Calculated properties

formula	space group	functional	bulk modulus B0 [GPa]
Zr2SnS5Se	P3m1	SevenNet-0+D3(BJ) (machine-learned potential)	46
B2CSe	I-42d	PBEsol	199
SrCaS2	R-3m	PBEsol	57
Nb2FePtSn2	I-42d	PBEsol	174